At the PBEsol ΔSCF on r2SCAN+rVV10 geometries level, an N atom (in C8H17N2Ni; bonded to 2 C and Ni; accepting an H bond from O; one of 2 alike) of the adsorbed product of the step O-H* + Ni(iPr-amd)2 → O-Ni(iPr-amd)* + HiPr-amd (iPr-amd = N,N'-diisopropylacetamidinato) on OH-terminated α-cristobalite SiO$_{2}$(101) bearing 4.9 single Si–OH groups per square nanometer (adsorption density 0.61 nm⁻²) (remark: not checked against measurements; the product may have lower forms) shows a N 1s XPS peak shift in binding energy, referenced to N with 3 bonded H neighbours in NH$_{3}$ vapour of -1.67 eV.
According to PBEsol ΔSCF on r2SCAN+rVV10 geometries, a surface Hf atom (bonded to 6 O, and to N of the adsorbate; 1.8 Å below the adsorbate-free surface's top heavy atom) beside intact adsorbed SiH3(NMe2) on hydroxylated ($\bar{1}$11) face of monoclinic-phase HfO$_{2}$ bearing 2.3 terminal and 2.3 bridging OH groups per square nanometer (adsorption density 0.76 nm⁻²) (remark: its lab check passed, but had no case like this; less sure for a transition metal in a compound) has a Hf 4f7/2 CLS relative to the substrate component of 0.10 eV.